First-principles data

With r2SCAN meta-GGA, we obtain for the (21-30) facet of beryllium polonide (P63mc, #186) a surface energy of 0.31 J/m².
Calculations on the (100) facet of Ta5GaSi3 (Pnma, #62) with r2SCAN meta-GGA yield a work function of 4.18 eV.
With r2SCAN meta-GGA, we obtain for Lu2RuAl (Amm2) a bulk modulus of 84 GPa.
Calculations on KYMnO4 (Pbcm) with r2SCAN meta-GGA yield a shear modulus of 54 GPa and a Young's modulus of 138 GPa.
With r2SCAN meta-GGA, we obtain for the (110) facet of TaNb4S4 (I4/m, #87) a work function of 3.48 eV.
With r2SCAN meta-GGA, we obtain for CoPtH (P4/mmm) a shear modulus of 83 GPa and a Young's modulus of 220 GPa.
With r2SCAN meta-GGA, we obtain for LaSc4GeN3 (Cmcm) (remark: the magnetic order is undecided) a magnetic moment of 0.14 μB per atom.
With r²SCAN, against HSE06's band edges, we obtain for nitrogen substituting for oxygen (N_O) in BaPbTi2O6 (I4mm, #107) a defect's donor level, below the conduction-band bottom of 2.08 eV, a defect's acceptor level, above the valence-band top of 1.17 eV and a defect's deepest level, from the nearer band edge of 1.17 eV.
With r2SCAN meta-GGA, we obtain for CoAlO3 (Pna21, #33) a shear modulus of 172 GPa and a Young's modulus of 426 GPa.
Measurements on WO3 (P21/c) find a band gap of 2.75 eV (crystalline). With HSE06 hybrid DFT, we obtain for tungsten trioxide (I-42d, #122) a calculated band gap of 4.17 eV.
With r²SCAN+rVV10, we obtain for NaBi2 (P-421m, #113) a formation energy of -0.13 eV per atom.
Calculations on Sc4Cu3Ag (Im-3m, #229) with r2SCAN meta-GGA yield a calculated band gap of 0.00 eV.
Calculations on Nb2Co2AlSb (P-4m2, #115) with r2SCAN meta-GGA yield a formation energy of -0.37 eV per atom.
With r2SCAN meta-GGA, we obtain for the (0001) facet of Sc5Pd4Pt5ZnSn4 (P3m1, #156) a surface energy of 1.28 J/m².
Calculations on Pr2PtS5 (Pbam, #55) with r2SCAN meta-GGA yield a bulk modulus of 86 GPa.
Calculations on the (331) facet of RhIrP (Fm-3m, #225) with r2SCAN meta-GGA yield a surface energy of 2.05 J/m².
With r2SCAN meta-GGA, we obtain for Ti2Pd9Sb (P4/mmm) a shear modulus of 73 GPa and a Young's modulus of 193 GPa.
With r2SCAN meta-GGA, we obtain for sodium bismuth sulfide (P41212, #92) a magnetic moment of 0.00 μB per atom.
Calculations on Nb3WCrSiB2 (Fmm2, #42) with r2SCAN meta-GGA yield a density of 9.06 g/cm³, an energy above competing phases of 9 meV/atom, a cohesive energy of 6.58 eV/atom and a states at Fermi level of 0.38 per eV per atom.
With r²SCAN+U, we obtain for Li2Fe2Mo3O12 (Pbcn) a shear modulus of 22 GPa and a Young's modulus of 60 GPa.
Calculations on Mg6HfO8 (Fm-3m, #225) with r2SCAN meta-GGA yield a formation energy of -3.02 eV per atom.
Calculations on As4SeS2 (Pnma) with DD-r²SCANH with spin-orbit coupling yield an excess of the least direct gap over the band gap by DD-r2SCANH of 0.07 eV.
With the study of doping limits (r²SCAN+rVV10, against HSE06's band edges), we obtain for SrY2Se4 (Pnma, #62) a n-type doping limit below the conduction-band bottom of -0.52 eV, a p-type doping limit above the valence-band top of -0.10 eV and a lower doping limit of -0.52 eV.
With r²SCAN+rVV10, we obtain for HgZn6Ga2S9Cl2 (Imm2) a formation energy of -0.92 eV per atom.
With HSE06 hybrid DFT, we obtain for sarcopside-type magnesium phosphate a calculated least direct gap of 7.30 eV.
With r²SCAN+rVV10, we obtain for Li4UO5 (I4/m, #87) a magnetic moment of 0.00 μB per atom.
Calculations on Pd2Al5 (I4/mmm, #139) with DFT (PBEsol) yield a bulk modulus of 113 GPa.
With r²SCAN+rVV10, we obtain for the (100) surface of InTh5Te4 (P2/m) a work function of 2.81 eV.
With r2SCAN meta-GGA, we obtain for the (301) facet of GdNi7O12 (Im-3, #204) a surface energy of 1.78 J/m².
With r²SCAN+rVV10, we obtain for Li2CaPr2B3ON3Te4 (C2, #5) a formation energy of -1.64 eV per atom.
Calculations on Cu6IrO8 (Immm, #71) with r2SCAN meta-GGA yield a magnetic moment of 0.07 μB per atom.
Calculations on a dilute O solute in Sc3Ti3C4 (C2/m) with r2SCAN meta-GGA yield a heat of solution of O on C's site of -6.53 eV, a heat of solution of O on C's site at saturation of 0.32 eV and a change of volume by one atom of O on C's site of -3.1 Å³.